Within r²SCAN+SOC, germanium at the gallium position (GeGa) in Co3GaC in Pm-3m (1 in 7) is found to have a DOS near E_F (about ±0.4 eV) of 0.740 states/eV per atom. Within HSE06, gallium at the zinc position (GaZn) in ZnAu2F8 in P21/c (1 in 4) is found to have a calculated widest band gap in the vicinity of the Fermi level of 3.110 eV, a calculated energy separation between the highest filled and lowest empty states of 0.000 eV, a M_tot per cell of 1 μB and a max. atomic spin moment m_s of 0.146 μB. ZrTiMoO6 in P1 was studied in r2SCAN, where its max. atomic spin moment m_s equals 0.953 μB. Within r²SCAN+SOC, a neutral Ta vacancy (next to 4 Ru and 10 Ta) in Ta2Ru in Cmcm (36-atom cell) is found to have a DOS near E_F (about ±0.4 eV) of 0.692 states/eV per atom. Within PBEsol+SOC, the (010) surface of PrAuAl in Pnma (4.5 Å film) is found to have a magnetization M of 0.88 μB per atom. Within HSE06, antimony at the germanium position (SbGe) (site 4 of 7) in SnGe7SeTe7 in P1 (1 in 14) is found to have a calculated widest band gap in the vicinity of the Fermi level of 0.290 eV and a calculated energy separation between the highest filled and lowest empty states of 0.000 eV. Tellurium at the polonium position (TePo) in Cs2PoAt6 in Fm-3m (1 in 4) was studied in PET-MAD-S 1.6 (machine-learned potential), where its ΔE_sub equals 0.58 eV. Within optB88-vdW, Ta6W5Co in Immm is found to have a calculated band gap E_g of 0.00 eV. The (001) surface of MgEr2 in I4/mmm (6.6 Å film) was studied in WC (remark: doubtful: it includes the strain energy of another functional's geometry), where its surface energy γ equals 0.82 J/m^2. MgLa2SiO6 in I4/m was studied in WC, where its enthalpy of formation equals -3.31 eV/atom. Lutetium at the niobium position (LuNb) in Nb4O5 in P42/nmc (1 in 16) was studied in rev-vdW-DF2 (remark: doubtful: it includes the strain energy of another functional's geometry), where its ΔE_sub equals -1.29 eV. ordered Cd0.75Zn0.25S in Amm2 was studied in HISS, where its calculated widest band gap in the vicinity of the Fermi level equals 2.700 eV and its calculated energy separation between the highest filled and lowest empty states equals 2.700 eV. Sn substituting for Zr (next to 2 C and 4 N) in Hf3Zr3CN3 in P1 (1 in 9) was studied in r²SCAN+SOC (remark: doubtful: it includes the strain energy of another functional's geometry), where its ΔE_sub equals 5.81 eV. Within N12, a (100) slab of Cu4Al in I4/m (8.6 Å film) is found to have a work function of 4.01 eV. Within EAM (force field), a (001) slab of Ni4Al in Imma (11.9 Å film) is found to have a surface energy γ of 1.81 J/m^2. Within PBEsol, Ru substituting for Mo in Mo2GaC MAX phase in P63/mmc (1 in 16) is found to have a DOS near E_F (about ±0.4 eV) of 0.595 states/eV per atom. A (11-20) slab of TlCdCrCl6 in P312 (13.0 Å film) was studied in r²SCAN+rVV10, where its EA equals 5.43 eV. Within optB88-vdW, LaMo11Ir4 in P1 (far pair) (remark: doubtful: it includes the strain energy of another functional's geometry) is found to have a defect pairing energy (negative when pairing is favourable) of -0.855 eV. Within HSE06, a neutral tin-on-selenium antisite defect (SnSe) (next to 2 Hf and 1 Sn) in a sheet of HfSn2S3Se3 (27-atom cell) (remark: doubtful) is found to have an E_vac − E_VBM of 5.48 eV. Within HSE06, a (101) slab of WNi3Zn2 in P4/mmm (10.3 Å film) (remark: doubtful: it includes the strain energy of another functional's geometry) is found to have a surface energy γ of 2.32 J/m^2. Within PET-OMat-S (machine-learned potential), Pt substituting for Pd (6-fold site) in Pd7ZnAs2Te2 in C2/m (1 in 28) is found to have a ΔE_sub of -0.03 eV. A neutral rhodium-on-aluminum antisite defect (RhAl) in Ca2RhAl3 in R-3m (24-atom cell) was studied in r²SCAN+SOC, where its DOS near E_F (about ±0.4 eV) equals 0.524 states/eV per atom. Rb5AgAs2 in R-3m was studied in PET-OMat-S (machine-learned potential), where its elastic modulus C44 equals 3.98 GPa, its Poisson's ratio (Voigt–Reuss–Hill average) equals 0.311, its longitudinal sound velocity v_l (polycrystalline) equals 2.443 km/s, its aggregate shear-wave velocity V_S equals 1.278 km/s and its Debye temperature (elastic) equals 126.6 K. Within LDA, Pt4Ag in I4/m is found to have a calculated band gap E_g of 0.00 eV.